CoNiZnSn (I-4m2), on the lattice of CoNiZnGe
functional: HSE12s
calculated band gap: 0.0 eV

Mg2PtAl (P63/mmc)
functional: r2SCAN+D3(BJ)-ATM
calculated band gap: 0.0 eV